First-principles data

compound  symmetry  case  method  remark  result
ordered Sr0.5Ca0.5Mg2InO  P4/mmm, tetragonal  1 + 1 superlattice  PBEsol  -  average volume per atom 19.3 Å³ per atom
ReMoB2  I-4m2  1 + 1 superlattice  PBEsol  -  average volume per atom 10.0 Å³ per atom
YBiO4  C2/c, monoclinic  -  HSE06  -  mean Y–neighbor distance (8 nearest neighbors) 2.370 Å
HfSc2Au  P4/mmm, tetragonal  -  PBEsol+SOC  -  density of electronic states g(E) within roughly 0.4 eV on either side of the Fermi level 1.091 states/eV per atom
ordered Hf0.5Zr0.5S0.5Se1.5  Pm, monoclinic  -  r²SCAN0  -  E_onset (α = 10 μm⁻¹) 2.970 eV; spectral reflectance at 589 nm 26.91 %; refractive index at a wavelength of 589 nm 3.156; k (589 nm) 0.000; refractive index at a wavelength of 193 nm 2.743; k (193 nm) 1.684
HfIr  P4/mmm, tetragonal  -  WC  -  calculated bandgap energy 0.00 eV
LaZnAlGaGe  P4mm, tetragonal  2 + 2 superlattice  PBEsol  -  average volume per atom 19.5 Å³ per atom
ordered Ba0.5Sr0.5Mg0.5Zn0.5Si  Pm, monoclinic  2 + 2 superlattice  PBEsol  -  heat of formation -0.40 eV/atom
ZrGe  Pnma, orthorhombic  -  PBEsol  -  average volume per atom 18.4 Å³ per atom
AlTe  Fm-3m  -  HSE06  doubtful: it includes the strain energy of another functional's geometry  heat of formation -0.26 eV/atom
Rb2MnBr4  I4/mmm, tetragonal  -  r2SCAN  not the ground state  maximum spin magnetic moment on a single atom 4.625 Bohr magnetons; orbital moment m_orb of the most strongly magnetic element 0.004 Bohr magnetons
SrAg2Pd  Cmcm, orthorhombic  -  PET-OMAD-S (machine-learned potential)  -  heat of formation -0.28 eV/atom